[hybrid DFT (HSE06)] CdLiSbF6 [#149]: computed smallest direct gap = 4.89 eV, bandgap calculated with spin–orbit coupling (SOC) = 4.49 eV, computed minimum vertical band gap in the presence of SOC = 4.70 eV
[DFT (r2SCAN)] Hf2AuGa3 [Cm]: imaginary part of the interband dielectric function at 0.5 eV = 50, imaginary part of the interband dielectric function at 0.75 eV = 50, imaginary part of the interband dielectric function at 1 eV = 35, imaginary part of the interband dielectric function at 1.25 eV = 26, imaginary part of the interband dielectric function at 1.5 eV = 21, imaginary part of the interband dielectric function at 2 eV = 20
[r2SCAN shifted to the HSE06 gap] SnRbH3 [#62]: static refractive index n(0) = 1.98, electronic contribution to the dielectric constant = 3.91, real part of the complex refractive index at 589 nm = 2.12, birefringence in the long-wavelength limit = 0.082, birefringence at a wavelength of 589 nm = 0.146, reciprocal dispersive power = 8.4
[DFT (r2SCAN)] W2Y5C7 [#65]: imaginary part of the interband dielectric function at 0.5 eV = 25, imaginary part of the interband dielectric function at 0.75 eV = 15, imaginary part of the interband dielectric function at 1 eV = 16, imaginary part of the interband dielectric function at 1.25 eV = 16, imaginary part of the interband dielectric function at 1.5 eV = 15, imaginary part of the interband dielectric function at 2 eV = 12
[r2SCAN+U] MnMgLa2Sr2O8 [#12]: computed smallest direct gap = 1.37 eV
[DFT (r2SCAN)] ScBa2O3Cl [#129]: bulk/shear modulus ratio = 1.82, longitudinal elastic wave velocity (v_l) = 4.94 km/s, speed of sound (transverse waves) = 2.78 km/s, average elastic wave velocity v_m = 3.09 km/s, Debye temp. = 347 K, glass limit of κ_lat = 0.83 W/(m K)
[DFT (r2SCAN)] CuGaHfSe3 [Cmcm]: per-atom electron population of the occupied Se(4p) states = 4.6, Se 4p-band center vs. VBM (occupied states) = -3.34 eV
[r2SCAN+rVV10] ZrPdTe2 [#156]: average Pd Bader charge = -0.75 e, average Zr Bader charge = 1.78 e, average Te Bader charge = -0.52 e